Within HSE06 on r²SCAN geometries, an In atom (bonded to 5 O; to 6 O without the defect; 2.13 Å from the defect) at an O vacancy (charge +2; the missing O was bonded to 3 In; nearest metals In at 2.1 Å, In at 2.2 Å, In at 2.5 Å, In at 3.4 Å and In at 3.8 Å) in In2O3 in the amorphous phase (remark: such values missed their lab check, which had only other elements; a learned potential made the glass) is found to have a quadrupole coupling C_Q of ¹¹⁵In of 200 MHz.